Simulation summary

Li₇TaO₆ (space group R3, no. 146); r2SCAN; hole mass (harmonic mean over directions) 1.205 m_e
RbHg2GaTe4 (space group I222); MGGAC; hole mass (harmonic mean over directions) 1.097 m_e